First-principles data

Task: estimate the TASK result for a Ga vacancy near the interface of HfO2 on GaAs(110) (5.0 Å into the GaAs from interface 2, the lower (110) face of GaAs against HfO2, at a site bonded to 4 As) (remark: one site in one model; one charge is only metastable; the defect moves or rebonds away from this site; the same calculation in HSE06 missed its lab check).
Answer: defect transition level (+3/+2) above EV of GaAs -0.07 eV, defect transition level (+3/+1) above EV of GaAs -0.35 eV and defect transition level (+2/+1) above EV of GaAs -0.64 eV